Within HSE, Sc2CdSi2 [P4/mbm] is found to have a formation enthalpy of -0.67 eV per atom.
Within HSE, LuSc3In2N6 [P3m1] is found to have a formation enthalpy of -1.25 eV per atom.
Zn4CdS2Te3 [Cm] was studied in PET-MAD-S 1.6 (machine-learned potential), where its formation enthalpy equals -0.71 eV per atom.
Sr2ZnSbBi [Cmc2_1] was studied in r²SCAN, where its formation enthalpy equals -0.92 eV per atom.
MoNi [Pmma] was studied in GGA-PBEsol, where its formation enthalpy equals -0.04 eV per atom.
A15 Ta3Ge was studied in SevenNet-l3i5 (machine-learned potential), where its formation enthalpy equals -0.16 eV per atom.
Al7N4Sb3 [R3m] was studied in DFT-LDA (remark: doubtful: it includes the strain energy of another functional's geometry), where its formation enthalpy equals -0.88 eV per atom.
InAl2P2Sb [Cm] was studied in r²SCAN, where its formation enthalpy equals -0.45 eV per atom.
Within GGA-PBEsol, Ga2Al3As5 [Imm2] is found to have a formation enthalpy of -0.38 eV per atom.
Within MACE-MPA-0 (machine-learned potential), BaAu2P4 [Fddd] is found to have a formation enthalpy of -0.47 eV per atom.
Cu2HgGeSe3Te [Cm] was studied in optB88-vdW (remark: doubtful: it includes the strain energy of another functional's geometry), where its formation enthalpy equals -0.17 eV per atom.
Within HSE, AlHfPd2 [P4/mmm] is found to have a formation enthalpy of -0.87 eV per atom.